Simulation summary

PBEsol predicts that CoNiFeCu (space group Pmm2, No. 25) (1 + 1 superlattice) has a mean interatomic distance between iron and its 12 nearest neighbouring atoms of 2.481 Å.